Calculated properties

At the PET-OMAD-S (machine-learned potential) level, InHg₂AuTe₄ (space group I4̄2m) shows a formation enthalpy of -0.1 eV atom⁻¹.